With HSE06 ΔSCF on r²SCAN+rVV10 geometries, we obtain for a Zr atom (bonded to 4 N, and to 2 O of the surface) of intact adsorbed Zr(NEtMe)4 on hydroxylated monoclinic ZrO2(-111), with 4.5 bridging OH per nm² (coverage 0.75 per nm²) (remark: its lab check passed, but had no case like this; its calibration, in a metal, may not carry over; a bond of the surface opens; less sure for a transition metal in a compound) a Zr 3d5/2 core ionization energy (relative to the vacuum level of the surface with no adsorbate, calibrated using one experimental peak) of 185.75 eV.

Calculations on an O atom (neighbours In at 2.08 Å (which has 5 O), In at 2.17 Å (5 O), In at 2.18 Å (5 O), In at 2.32 Å (6 O)) in amorphous 5:1:6 indium-gallium-zinc oxide (defect-free, melt-quenched sample 6, broadened by 1 eV, energy scale aligned to the experimental peak of ZnO) with r²SCAN with half a core hole (remark: not checked against measurements; a learned potential made the glass) yield a σ_peak (O K-edge absorption, 1st of 4 peaks) of 1.11 Mb, a σ_peak (O K-edge, 2nd of 4 peaks) of 0.83 Mb, an O K-edge XANES peak cross-section (peak 3 of 4) of 0.83 Mb and an oxygen K-edge X-ray absorption cross section at peak 4 of 4 of 0.49 Mb.

With r²SCAN with HSE06 band edges, we obtain for the Si interstitial in luzonite Ga₀.₇₅Al₀.₂₅As (P-43m) (ordered alloy, at the chemical-potential limit that minimizes the defect formation energy, μ_Si = 0 eV referenced to the element) (remark: a lower state may be missing; not checked against measurements) a defect formation energy at the valence band maximum (q = +2) of 2.49 eV, a defect formation energy at the valence band maximum (q = +1) of 3.48 eV, a defect formation energy at the valence band maximum (q = 0) of 4.20 eV, a defect formation energy at the valence band maximum (q = -1) of 5.77 eV, a defect formation energy at the valence band maximum (q = -2) of 7.34 eV and a midgap formation energy of 4.17 eV.

Calculations on a surface O atom (bonded to 2 H and Ga; donating an H bond to Cl; 0.2 Å below the adsorbate-free surface's top heavy atom) beside reacted HCl (split into Cl (on Ga) and H (on O)) on hydroxyl-covered β-Ga₂O₃(010) slab with 5.8 terminal and 5.8 bridging OH per nm² of surface (surface concentration Γ = 0.73 nm⁻²) with r²SCAN ΔSCF on r²SCAN+rVV10 geometries (remark: its lab check passed, but had no case like this; other products may be lower) yield an O 1s core ionization energy (relative to the vacuum level of the surface with no adsorbate, calibrated using one experimental peak) of 539.44 eV, a ΔE_B(O 1s) relative to the substrate line of 3.70 eV, an O 1s core-level shift excluding final-state screening, relative to the same line of the substrate of 2.14 eV and an O 1s core-level shift from the substrate line (final-state part only) of 1.56 eV.

With r²SCAN ΔSCF on r²SCAN+rVV10 geometries, we obtain for a Cl atom (in ClSb; bonded to Sb; accepting an H bond from O) of the adsorbed product of the step O-SbCl2* + H → O-SbCl* + HCl (earlier: SbCl3 binds at O-H and loses Cl as HCl) on α-cristobalite SiO2(101) with 4.9 single silanols per nm² (coverage 0.61 per nm²) (remark: its lab check passed, but had no case like this; the product may have lower forms; less sure, as electrons probably drifted into a level that the hole pulls down) a Cl 2p3/2 core ionization energy (relative to the vacuum level of the surface with no adsorbate, calibrated using one experimental peak) of 204.89 eV.

Calculations on one H2O molecule in CaMgSi₂O₆ in non-crystalline form (at one supercell's bottleneck, with a closest H–O contact of 1.24 Å and its centre 1.51 Å from the nearest atom of the empty host) with transition-state theory on r²SCAN+rVV10 (remark: not checked against measurements; a learned potential made the glass; bonds of the glass change; for the intact gas, which may also react with the glass; the gas reacts beyond the saddle; a lower path may be missing; uncertain by an order of magnitude or more; a real film may be far more permeable) yield a log10 of that cell's dilute-gas permeability in mol/(m s Pa) at 200 °C of -24.2, a log10 of that cell's dilute-gas permeability in mol/(m s Pa) at 400 °C of -22.0 and a log10 of that cell's dilute-gas permeability in mol/(m s Pa) at 900 °C of -19.6.

With HSE06 + one-dimensional multiphonon theory, we obtain for Zn at the Sn position in tetragonal rutile stannic oxide (total magnetic moment 2 μB for q = 0 and 1 μB for q = -1) (remark: the same atoms are lower as another defect; the carrier changes its orbital on the way; from an extrapolated curve; other routes probably dominate; depends on where the coupling is taken; such values missed their lab check badly, and real capture can be far faster) an electron-capture cross section of the 0 charge state at 300 K, direct multiphonon process of 2.1e-17 cm², an electron-capture cross section of the 0 charge state at 150 K, direct multiphonon process of 1.6e-17 cm², an electron-capture cross section of the 0 charge state at 450 K, direct multiphonon process of 2.4e-17 cm², an electron trapping coefficient at 300 K via direct multiphonon emission, trap charge state 0 prior to capture of 5e-10 cm³/s and an apparent activation energy for thermally activated electron capture, from σ_n(T) near 300 K, capture at charge 0 of 0.01 eV.

Calculations on an ordered monolayer of the thiol C10H5F17S (R-SH → RS* + ½ H2, R = 1H,1H,2H,2H-perfluorodecyl) on clean Ir(111) single-crystal surface (molecular coverage 2.24 nm⁻², 1 per periodic cell) with optB88-vdW on rev-vdW-DF2 geometries (remark: not checked against measurements; a thicker slab probably binds a little more strongly) yield an average reaction energy per adsorbate (uncoated surface and gas as reference, negative = favourable) of -2.77 eV.

With DFT-r2SCAN, we obtain for Pt diffusion by exchange with a vacancy in hexagonal vanadium mononitride (P-6m2) (occupying the N lattice site, associated with a missing N atom) (remark: not checked against measurements; an upper bound; activation energies built on it missed their lab check) an E_m (3D) of 3.87 eV and a maximum saddle-point energy of the dopant-moving jumps, with the lowest dopant–vacancy pair as zero of 1.34 eV.

With r²SCAN on HSE06 geometries, we obtain for the H interstitial in tetragonal zirconium orthosilicate (I4₁/amd) (charge state 0, total spin 1/2, approximate point group C1) (remark: this charge is never the stable one) a net spin magnetization summed over all H sites of 0.02 electrons, a net spin magnetization summed over all O sites of 0.20 electrons, a net spin magnetization summed over all Si sites of 0.02 electrons and a net spin magnetization summed over all Zr sites of 0.76 electrons.

With DFT-HSE06, we obtain for Mn at the Ga position adjacent to P at the N position in hexagonal gallium(III) nitride (ground-state configuration in each charge state) (remark: not checked against measurements) a charge-state +1 relaxation volume, Fermi level pinned to the valence band edge of 12.7 Å^3, a relaxation volume of the defect with charge +1, electron chemical potential at the CBM of 18.8 Å^3, a biaxial strain coefficient of the formation energy ((001) plane, tensile strain positive) in charge state +1, Fermi energy at the valence-band maximum of -331 meV/%, a strain sensitivity of the defect formation energy under [100] uniaxial tensile stress, signed minimum over orientations (q = +1, Fermi level at VBM) of -158 meV/% and a max. dE_f/dε over orientations (uniaxial stress ∥ [100], tensile ε > 0, q = +1, E_F = E_VBM) of -89 meV/%.

With DFT-HSE06, we obtain for a C vacancy near the interface of nitrided SiO2 on the polar faces of 4H-SiC (6.4 Å into the 4H-SiC from interface 1, the Si face, (0001), of 4H-SiC against nitrided SiO2, at a site bonded to 4 Si) (remark: one site in one model; this method missed its lab check) a vertical +1 → 0 trap level referenced to the VBM of 4H-SiC of 2.19 eV, a reorganisation energy released in charge state 0 after vertical charge transition from +1 of 0.68 eV, a vertical 0 → +1 trap level referenced to the VBM of 4H-SiC of 0.81 eV, a reorganisation energy released in charge state +1 after vertical charge transition from 0 of 0.70 eV and a mass-weighted atomic displacement on charge capture or emission, ΔQ (+1/0) of 2.1 amu^½ Å.

Calculations on Al substituting for Ni at the coincidence interface of Si-terminated NiSi2(111) with O-terminated α-quartz SiO2(0001) (A = 0.88 nm² per solute, coincidence lattice of 7:4 surface meshes, azimuthal rotation 19.1°, SiO₂ strained by 2.4% and 2.4%) with RPBE (remark: the same calculation in r2SCAN missed its lab check; an idealized interface, with no sites tried inside the SiO2; the partner has distorted; the conductor would break within itself first; the bare oxygen-rich face may have a lower form) yield a Rice-Wang ΔW_sep per solute, solute retained on the cleaved NiSi₂ surface (< 0 embrittling) of -1.20 eV.

With RPBE//r²SCAN+rVV10, we obtain for the etch step (*N)SiF3 + HCl(g) → *NH + SiClF3(g) (HCl breaking the last Si-N back bond; once the site has reacted with 2 HF; the site also has a dative bond to *NH2) on β-Si3N4(10-10) with 4.5 NH2 and 4.5 NH per nm² (1.32 nm² cell) (remark: not checked against measurements) a reaction energy ΔE_r (free reactants → free products) of -0.58 eV.

Calculations on an In atom (bonded to 6 O; 3.70 Å from the defect) at an O vacancy (charge +2; the missing O was bonded to 3 In; nearest metals In at 2.3 Å, In at 2.3 Å, In at 2.4 Å, Zn at 3.1 Å and In at 3.6 Å) in amorphous In-Zn mixed oxide with a molar In-to-Zn ratio of 2:1 with LAK on r²SCAN geometries (remark: such values missed their lab check, which had only other elements; a learned potential made the glass) yield a ¹¹⁵In quadrupole coupling C_Q (eQV_zz/h) of 110 MHz.

Calculations on the Cl interstitial in cubic ordered In₀.₂₅Al₀.₇₅P (P-43m) (ordered phase of the alloy) with G0W0@r²SCAN + r²SCAN relaxation energies (remark: a lower state may be missing; the host's gap may be too narrow; not converged with the cell's size; not checked against measurements) yield an ε(-/+) − E_v of 1.48 eV.

Calculations on a vacuum-separated ZrO₂ (100) slab containing 6 cation planes and constructed from the non-centrosymmetric orthorhombic structure (space group Pca2_1) (Ps ∥ c, clean 1×2 surface supercell, 1 Ta_Zr and 1 N_O per 51 Å² cell, placed in cation layer 2) with one-shot HSE06 on r²SCAN+rVV10 orbitals and geometries (remark: not checked against measurements; the doped film is only metastable; the k-mesh can miss a band edge) yield an ionization energy of the surface near the dopants of 8.13 eV, an ionisation energy of the far face of 8.19 eV, an electron affinity E_ea of the film face nearer the dopant atoms of 3.06 eV, an E_EA at the face opposite the dopant side of 3.12 eV and a calculated bandgap (counting any surface states) of 5.07 eV.

Calculations on a freestanding 0.61-nm-diameter nanowire oriented along the [100] direction of cubic tantalum mononitride (Fm-3m) (wire stoichiometry Ta₆N₆, 12 atoms in the 1D unit cell, temperature 300 K, axial current flow) with PBEsol on rescaled r²SCAN geometries (remark: not checked against measurements; partly reconstructed from the ideal cut) yield a ballistic conductance G_b with E_F shifted by -0.2 eV of 5.50 G₀, a ballistic conductance G_b with E_F shifted by -0.1 eV of 5.06 G₀, a ballistic conductance G_b with E_F shifted by +0.1 eV of 5.12 G₀ and a ballistic conductance G_b with E_F shifted by +0.2 eV of 4.98 G₀.

Calculations on a near-interface Ga vacancy, SiO₂ on (1-100) GaN (3.4 Å into the GaN from interface 2, at a site bonded to 4 N, Fermi level at the VBM of GaN, against α-Ga) with DFT-HSE06 (remark: one site in one model; a broken-symmetry spin state; a hybrid's energy for a metal is a doubtful reference; not checked against measurements) yield a defect formation energy E_f for q = +1 of 7.11 eV.

With harmonic transition-state theory on rev-vdW-DF2, we obtain for Ni(CH₃N(CH₂)CH₂CH₂N(CH₃)CH₃)* → Ni* + CH₃N(CH₂)CH₂CH₂N(CH₃)CH₃* on the Al-terminated Ni₂Al₃(10-11) surface (remark: this method missed its lab check on barriers; the surface itself rearranges) a log₁₀ of the forward rate constant k_f (s⁻¹) at 200 °C of 1.4, a log₁₀ of the forward rate constant k_f (s⁻¹) at 300 °C of 3.5 and a log₁₀ of the forward rate constant k_f (s⁻¹) at 400 °C of 4.9.

Calculations on the band of the symmetric Mo-C stretch of CH bonded to two C and two Mo (mixed with the skeletal bend at CH bonded to two C and two Mo; Mo-C stretch of CH bonded to two C and Mo; one mode per cell) at the reacting site before the step C5H5* + H* → CpH (earlier: CpH dissociates at a bond to H) on bare Mo(110) (1.1 nm² cell) with r²SCAN+rVV10 yield a d_avg of the bonds involved in the stretching mode of 2.376 angstrom, a Cartesian spring constant between the bonded atoms along the internuclear axis of 2.5 eV/Å² and a participation of the named motion in the band of 31 %.

With r²SCAN+rVV10, we obtain for hexagonal La₂O₃ (0001), bare before modification, with 1.7 O/nm² substituted by 2 Cl each (periodic surface cell, 1.20 nm² in area) a broken back-bond count per simulation cell of 0.

Calculations on Pt at the Al position in α-aluminum oxide (R-3c) (total magnetic moment 2 μB for q = -1 and 1 μB for q = -2) with DD-r²SCAN (remark: one charge is never the lowest (negative U); such values missed their lab check) yield a full width at half maximum of the emission band at 0 K for electron capture at charge -1 of 0.58 eV and a PL band width W(0 K) for hole capture by the -2 state of 0.61 eV.

With DFT-PBEsol, we obtain for structurally amorphous Mo₄₅Si₃₀C₂₅ (formed by rapid cooling of the melt) (remark: some light atoms bonded to each other; a learned potential made the glass) a smallest distance between two carbon atoms of 1.40 angstrom, a shortest C–Si nearest-neighbor distance of 1.85 angstrom, a shortest C–Mo nearest-neighbor distance of 1.98 angstrom, a smallest distance between two silicon atoms of 2.30 angstrom, a shortest Si–Mo nearest-neighbor distance of 2.37 angstrom and a smallest distance between two molybdenum atoms of 2.49 angstrom.